{"formula": "hexagonal Nb₆FeAs₂ (10-10) surface", "sg": "P-62m, #189", "case": "film 6.1 angstroms in thickness", "xc": "DFT-r2SCAN", "average nearest-neighbor distance ⟨dNN⟩ [Å]": 2.586, "vertical distance between the film's topmost and bottommost nuclei [Å]": 4.257, "min. internuclear distance [Å]": 2.400}
{"formula": "monoclinic Sb₃As₅Te₆", "sg": "Pm, #6", "xc": "DFT-r2SCAN", "formation energy per atom [eV atom⁻¹]": 0.0}
{"formula": "monoclinic Sr₂HfPtO₆", "sg": "C2/m, #12", "case": "In-on-Hf substitution (In_{Hf}), 1-in-4 replacement", "xc": "HISS", "calculated largest spacing between adjacent energy levels near the Fermi level [eV]": 3.273, "highest spin magnetic moment among all atomic sites [μ_B]": 0.180}
{"formula": "Ca2Au2Al", "sg": "C2/c", "case": "(100) surface, 14.8 Å film", "xc": "r2SCAN-L", "remark": "doubtful: it includes the strain energy of another functional's geometry", "γ_surf [J/m2]": 0.6}
{"formula": "Y2Zr2N3", "sg": "C2/m", "case": "(001) surface, 5.5 Å film", "xc": "DFT-PBEsol", "γ_surf [J/m2]": 1.9}
{"formula": "Co2PtNi2", "sg": "R-3m", "case": "(10-11) surface, 4.4 Å film", "xc": "r2SCAN+rVV10", "net spin moment [μ_B/atom]": 1.2}
{"formula": "monoclinic ZrSi₂O₆", "sg": "C2/c, #15", "xc": "N12-SX", "calculated minimum vertical band gap [eV]": 7.211}
{"formula": "monoclinic SrPt₄As₆", "sg": "C2/c, #15", "case": "Te-on-As substitution (Te_{As}) (site 1 of 3), 1-in-24 replacement", "xc": "DFT-HSE06", "remark": "doubtful: it includes the strain energy of another functional's geometry", "substitutional energy [eV]": 0.9}
{"formula": "tetragonal BaAuZn₂Ge", "sg": "I4mm, #107", "case": "neutral Zn antisite on the Ge site (Zn_{Ge}), 25-atom simulation cell", "xc": "DFT-r2SCAN", "mean outward relaxation of the nearest neighbours around the defect [Å]": 0.184, "maximum host-atom displacement [Å]": 0.194}
{"formula": "trigonal ordered Sn₀.₃₁₂₅Ge₀.₃₇₅Si₀.₃₁₂₅", "sg": "P3m1, #156", "case": "neutral Sn monovacancy (V_{Sn}) (next to 3 Ge and 1 Si), 64-atom simulation cell", "xc": "DFT (LDA)", "N(E) within ~0.4 eV of EF [states/eV per atom]": 0.159}
{"formula": "monoclinic InAl₅Sb₆", "sg": "Pm, #6", "case": "neutral Sb monovacancy (V_{Sb}) (site 5 of 6), 24-atom simulation cell", "xc": "DFT-r2SCAN", "remark": "doubtful", "total spin moment per cell [μ_B]": 0.333, "highest spin magnetic moment among all atomic sites [μ_B]": 0.054}
{"formula": "Li2CaAg2As2", "sg": "R-3m", "case": "(11-20) surface, 11.0 Å film", "xc": "DFT-HSE06", "calculated minimum vertical band gap [eV]": 0.398}